Simulation summary

## MgHgSi$_{2}$P$_{4}$ [I$\bar{4}$], carriers: both
a thermal average over PBEsol's bands (fitted to HSE06's, with spin-orbit coupling) results
electrons' conductivity mass on HSE06's bands: 0.410 mₑ
holes' conductivity mass on HSE06's bands: 0.822 mₑ

## BaSrB$_{4}$C$_{4}$ [I422], carriers: electrons
a thermal average over PBEsol's bands (fitted to HSE06's) results
electrons' conductivity mass on HSE06's bands: 0.726 mₑ

## zinc-blende GaAs, carriers: both
a thermal average over PBEsol's bands (fitted to HSE06's) results
electrons' conductivity mass on HSE06's bands: 0.066 mₑ

## BaMg2BiSb [P2/m]
a thermal average over PBEsol's bands (fitted to HSE06's, with spin-orbit coupling) results
electrons' conductivity mass on HSE06's bands: 0.402 mₑ

## potassium praseodymium cadmium sulfide KPrCd$_{2}$S$_{4}$ [P$\bar{3}$m1], carriers: electrons
a thermal average over PBEsol's bands (fitted to HSE06's) results
electrons' conductivity mass on HSE06's bands: 0.250 mₑ

## InS [R3m], carriers: electrons
a thermal average over PBEsol's bands (fitted to HSE06's) results
electrons' conductivity mass on HSE06's bands: 0.192 mₑ

## GeSiC$_{2}$ [P$\bar{4}$m2], carriers: electrons
a thermal average over PBEsol's bands (fitted to HSE06's, with spin-orbit coupling) results
electrons' conductivity mass on HSE06's bands: 0.325 mₑ

## MgB4 [Pnma]
a thermal average over PBEsol's bands (fitted to HSE06's) results
electrons' conductivity mass on HSE06's bands: 0.520 mₑ

## LiNbO3-type ZnGeO$_{3}$, carriers: electrons
a thermal average over PBEsol's bands (fitted to HSE06's) results
electrons' conductivity mass on HSE06's bands: 0.275 mₑ

## hexagonal InGaO$_{3}$ [P6$_{3}$/mmc]
a thermal average over PBEsol's bands (fitted to HSE06's) results
electrons' conductivity mass on HSE06's bands: 0.246 mₑ

## Cu2GaAlSe4 [I-4], carriers: electrons
a thermal average over PBEsol's bands (fitted to HSE06's) results
electrons' conductivity mass on HSE06's bands: 0.156 mₑ

## cadmium zinc telluride Cd$_{3}$ZnTe$_{4}$ [I$\bar{4}$2m]
a thermal average over PBEsol's bands (fitted to HSE06's, with spin-orbit coupling) results
electrons' conductivity mass on HSE06's bands: 0.114 mₑ
holes' conductivity mass on HSE06's bands: 0.516 mₑ